KCaAs (P4/nmm) / HSE06 / formation energy per atom: -0.9 eV per atom
TiPt7 (C2/m), substitutional magnesium on the titanium site, sublattice concentration 1/4 / PET-OMat-S (machine-learned potential) / energy of substitution: 1.1 eV